Simulation summary

formula; space group; theory; remark; result
Mg2HfTiO6; R3; MACE-MPA-0 (machine-learned potential); -; bulk modulus K 150 GPa
MgScCuP2; P3m1; HSE; doubtful; calculated energy gap 0.24 eV